Simulation summary

W3Ir (Pm-3n), on the lattice of Cr3Ir by HSE06 hybrid DFT -> density of electronic states g(E) within roughly 0.2 eV on either side of the Fermi level 0.593 states/eV per atom
Fe2As (P4/nmm) by HSE03 -> magnetic moment per atom 2.1 μB per atom
orthorhombic Al5N2Sb3 (Imm2) by HSE06 hybrid DFT -> volume 20 Å³ per atom
Mg2SSe (R-3m), +1% biaxial strain in the (0001) plane by HSE06 hybrid DFT -> volume 19 Å³ per atom
1T-TaSe2 (P-3m1), +0.8% uniaxial strain along [11-20] by LDA (VWN) -> density of electronic states g(E) within roughly 0.2 eV on either side of the Fermi level 0.548 states/eV per atom, average electron speed at the Fermi level 4.990 10⁵ m/s
rhombohedral ordered Mg0.2Cd0.8Se (R3m) by DFT (PBEsol) -> theoretical E_g (direct) 0.728 eV
monoclinic ordered In0.5Ga0.5P0.5Sb0.5 (P21/m), on the lattice of InAlPSb by PET-OMat-S (machine-learned potential) -> lowest Γ-point phonon frequency excluding acoustic modes (imaginary reported as negative) 20.10 cm⁻¹
Co3Nb2O8 (P-1) by HSE12s -> theoretical electronic band gap 4.6 eV
tetragonal TiAu2Zn (I4/mmm), on the lattice of TiPd2Zn by DFT (PBEsol) -> bulk resistivity at room temperature 28 uOhm cm
trigonal Hf2ZrS4Se2 (P3m1) by optPBE-vdW -> ΔE_f -1.6 eV per atom
rhombohedral CaAl2B2O7 (R32), at 4 GPa by HSE06 hybrid DFT -> theoretical electronic band gap 6.6 eV
triclinic ordered In0.5Al0.5S (P-1) by SCAN+rVV10 -> harmonic average of the effective mass of holes over crystal directions 0.535 m₀
orthorhombic In2B3N2Sb3 (Imm2) by DFT (PBEsol) -> volume 17 Å³ per atom
tetragonal Ba2ZrSnO6 (P4/mmm) by MS0 -> electron band mass 0.32 m₀
monoclinic Na2SnZrSeS3 (Pm) by HSE06 hybrid DFT -> volume 23 Å³ per atom
LaAu2InO4 (P-3m1) by SevenNet-0 (machine-learned potential) -> lowest Γ-point phonon frequency excluding acoustic modes (imaginary reported as negative) 21.81 cm⁻¹
orthorhombic SrGa2Se2Te2 (Cccm) by r2SCAN meta-GGA -> electron band mass 0.34 m₀
tetragonal Hf2MoNi (P4/mmm) by DFT (PBEsol) -> single-crystal elastic constant C13 109.7 GPa, single-crystal elastic constant C33 257.5 GPa, single-crystal elastic constant C44 56.87 GPa, Hill-averaged Poisson ratio 0.334, polycrystalline longitudinal sound velocity 4.399 km/s, polycrystalline shear wave velocity 2.196 km/s
Ag2InBSe4 (I-4) by r2SCAN-L -> harmonic average of the effective mass of holes over crystal directions 0.726 m₀
cubic W6MoSn (Pm-3) by optB88-vdW -> density of electronic states g(E) within roughly 0.2 eV on either side of the Fermi level 0.640 states/eV per atom
In5P4Sb (I-4m2), -3% biaxial strain in the (001) plane by r2SCAN meta-GGA -> ΔE vs. the undeformed cell 14.09 meV per atom, average of the two in-plane principal stresses (tension taken as positive) -2.827 GPa
orthorhombic ordered AlP0.5As0.5 (Pmc21), +1% uniaxial strain along [100] by r2SCAN meta-GGA -> lowest Γ-point phonon frequency excluding acoustic modes (imaginary reported as negative) 80.94 cm⁻¹, average lattice thermal conductivity at 300 K 48.48 W/mK, isotopically pure lattice thermal conductivity κ_pure at 300 K, averaged over x, y and z 48.48 W/mK
Ti4CN3 (Amm2) by SevenNet-l3i5 (machine-learned potential) -> ΔE_f -1.1 eV per atom
Pb3Sn3S2Se4 (P-3m1), +0.75% uniaxial strain along [1-100] by rev-vdW-DF2 -> ΔE vs. the undeformed cell 0.290 meV per atom, uniaxial stress (tension positive) 0.433 GPa
monoclinic RbKZnSn (P21/m), +3.6% biaxial strain in the (001) plane by DFT (PBEsol) (remark: without LO-TO splitting) -> top zone-centre optical mode 232 cm⁻¹
orthorhombic ordered Cs2AgP0.5As0.5 (Amm2) by r2SCAN+D4 -> harmonic average of the effective mass of holes over crystal directions 1.182 m₀
γ-TiCu, -2.4% biaxial strain in the (100) plane by DFT (PBEsol) -> density of electronic states g(E) within roughly 0.2 eV on either side of the Fermi level 0.602 states/eV per atom, average electron speed at the Fermi level 3.869 10⁵ m/s, ΔE vs. the undeformed cell 9.639 meV per atom, average of the two in-plane principal stresses (tension taken as positive) -4.664 GPa
4H-tin(IV) sulfide by optB88-vdW -> volume 24 Å³ per atom
orthorhombic BaSrCu3O5 (Amm2) by WC -> density of electronic states g(E) within roughly 0.2 eV on either side of the Fermi level 0.326 states/eV per atom
CoPdCu2N (P4/mmm), -4.5% biaxial strain in the (001) plane by r2SCAN meta-GGA -> volume 11 Å³ per atom
hexagonal ordered Si0.5Sn0.5 (P-6m2), at 1 GPa by PET-OMAD-S (machine-learned potential) (remark: without LO-TO splitting) -> top zone-centre optical mode 433 cm⁻¹
B5P3AsSb (R3m) by HSE06 hybrid DFT -> volume 13 Å³ per atom